Computed values

compound	space group	system	functional	remark	density of states N(E) averaged over approximately EF ± 0.4 eV [states/eV per atom]
zirconium arsenide Zr7As4	P-1	As(i)^{×}, 44 atoms per supercell	r2SCAN+SOC	doubtful: the average over energy may be far from the value at the Fermi level itself, and can even change the other way	0.569
FeN2 (iron dinitride)	Pnnm	O(N), substituted fraction x = 1/16	HSE06 hybrid DFT	-	0.148